According to r²SCAN+rVV10, Lu2NBr3 (#12) has a hole density-of-states effective mass of 8.0 m0, an effective valence band density of states (300 K) of 5.7e+20 per cm³ and an energy spacing of the two uppermost valence bands of 0.37 eV.
According to r²SCAN+rVV10, AgAsSe3F6 (#12) (remark: elastically unstable) has an elastic tensor component C44 of 15.2 GPa, an elastic tensor component C55 of 12.1 GPa, an elastic tensor component C66 of -0.9 GPa, an elastic tensor component C15 of -0.8 GPa, an elastic tensor component C25 of 2.3 GPa and an elastic tensor component C35 of -2.1 GPa.
At the r2SCAN meta-GGA level, rubidium dichromate (#14) shows a nearest-neighbour bond length d(Cr–O) of 1.60 Å and a nearest-neighbour bond length d(Rb–O) of 2.87 Å.
At the r2SCAN meta-GGA level, KEu2TaO6 (#12) shows an opposite-spin valence band edge below the VBM of 0.88 eV and an opposite-spin conduction band edge above the CBM of 3.60 eV.
According to r²SCAN+rVV10, K2ZrI6 (#148) has an electric field gradient V_zz at K of 0.75 ×10²¹ V/m², a quadrupole asymmetry parameter for potassium of 0.00, a K quadrupolar coupling constant C_Q (absolute value) of 1.09 MHz, a position of the highest-frequency peak in the potassium NQR spectrum of 0.546 MHz, an electric field gradient V_zz at Zr of 0.48 ×10²¹ V/m² and a quadrupole asymmetry parameter for zirconium of 0.00.
According to r2SCAN meta-GGA, MnCoRhSb (#216) has a ΔE_f of -0.33 eV atom⁻¹.
According to r²SCAN+rVV10, C2H7N4O5PZn (#14) has an average Bader volume of Zn of 10.4 Å3, an average Bader volume of C of 3.9 Å3, an average Bader volume of P of 2.8 Å3, an average Bader volume of O of 15.5 Å3, an average Bader volume of N of 14.6 Å3 and an average Bader volume of H of 2.5 Å3.
At the r2SCAN meta-GGA level, half-Heusler ScPdSb shows a nearest-neighbour bond length d(Pd–Sb) of 2.75 Å and a nearest-neighbour bond length d(Sc–Pd) of 2.75 Å.